When CaNiGe₂ (Cmcm) is calculated with r2SCAN, the formation enthalpy is -0.57 eV/atom.
We ran r2SCAN on GaNb₃O₉ (Pc) (no spin) and found that its formation enthalpy is -2.66 eV/atom.
When Li2MnV(PO4)2 (P21/m) is calculated with r2SCAN, the formation enthalpy is -2.46 eV/atom.
We ran r²SCAN+U on SrNi2V2O8 (I41cd) and found that its formation enthalpy is -2.29 eV/atom.
When Pd4Zn (R-3m) is calculated with r2SCAN, the formation enthalpy is -0.21 eV/atom.
We ran r2SCAN on ZrNbHgC (P3̄m1) and found that its formation enthalpy is -0.55 eV/atom.
When MgHgSi₂P₄ (I4̄) is calculated with r2SCAN, the formation enthalpy is -0.33 eV/atom.
When TlBS₂ (R3̄c) is calculated with r²SCAN+rVV10, the formation enthalpy is -0.53 eV/atom.
We ran r²SCAN+rVV10 on La₂SnSi₂ (P4/mbm) and found that its formation enthalpy is -0.78 eV/atom.
We ran r²SCAN+rVV10 on Sr₃Ge₂O₇ (I4/mmm) and found that its formation enthalpy is -2.66 eV/atom.
When CaRu₂C₂ (C2/m) is calculated with r2SCAN, the formation enthalpy is 0.36 eV/atom.
We ran r²SCAN+D4 on YB (R-3m) and found that its formation enthalpy is -0.43 eV/atom.
When La₃AlO (Pm3̄m) is calculated with r2SCAN, the formation enthalpy is -1.46 eV/atom.
When Ga(NH₃)₂F₃ (C2/m) is calculated with r²SCAN+D4, the formation enthalpy is -1.31 eV/atom.
We ran r2SCAN on Y3RuO6 (R-3) and found that its formation enthalpy is -3.14 eV/atom.
When simple cubic barium bismuthate is calculated with r2SCAN, the formation enthalpy is -1.97 eV/atom.
When AcGaN (P4/nmm) is calculated with r²SCAN+rVV10, the formation enthalpy is -0.95 eV/atom.
We ran r2SCAN on BaPt2In5 (Immm) and found that its formation enthalpy is -0.67 eV/atom.
We ran r²SCAN+rVV10 on zirconium triselenide (P2₁/m) and found that its formation enthalpy is -1.24 eV/atom.
When LiMg₆Rh₂ (P4₂/mnm) is calculated with r2SCAN, the formation enthalpy is -0.30 eV/atom.
We ran r2SCAN on Ca3MgO4 (Cmmm) and found that its formation enthalpy is -3.07 eV/atom.
When Ag₂SiTe₂Se (Cmc2₁) is calculated with r2SCAN, the formation enthalpy is -0.15 eV/atom.
We ran r2SCAN on AgCr2Te4 (Fd-3m) and found that its formation enthalpy is -0.39 eV/atom.
When CaSc3AsSe3 (Pm-3m) is calculated with r2SCAN, the formation enthalpy is -1.85 eV/atom.
When NiCoS₄ (P2₁/c) is calculated with r2SCAN, the formation enthalpy is -0.44 eV/atom.
We ran r²SCAN+rVV10 on InSb₂Se (C2/m) and found that its formation enthalpy is -0.26 eV/atom.
We ran r²SCAN+U on FeV₂O₆ (C2/m) and found that its formation enthalpy is -2.19 eV/atom. When FeV2O6 (phase not stated) is measured, the formation enthalpy is -1899 kJ/mol (298 K).
When gurimite (barium orthovanadate) is calculated with r²SCANh, the formation enthalpy is -3.16 eV/atom.
When NaPtGaO₄ (Imma) is calculated with r2SCAN, the formation enthalpy is -1.48 eV/atom.
When Au3TiTe4 (P2/m) is calculated with r²SCAN+rVV10, the formation enthalpy is -0.19 eV/atom.
We ran r2SCAN on RbScO₂ (P6₃/mmc) and found that its formation enthalpy is -2.94 eV/atom.
When Y₂Ni₂Sn (Immm) is calculated with r2SCAN, the formation enthalpy is -0.58 eV/atom.